{"formula": "BeMgSi2As4", "sg": "I-42m", "xc": "PET-OMAD-S (machine-learned potential)", "lowest zone-center optical phonon frequency (negative if imaginary) [cm-1]": 85.81}
{"formula": "pyrochlore Lu2V2O7", "sg": "Fd-3m", "case": "-1.2% uniaxial strain along [110]", "xc": "DFT-PBEsol", "lowest zone-center optical phonon frequency (negative if imaginary) [cm-1]": -316.4}